DFT results

At the kinetic Monte Carlo on PET-MAD (a learned potential) level, O_ads on Ru(0001) (O2 dose 10 L, dosing temperature 450 K) shows an oxygen coverage of 0.70 ML.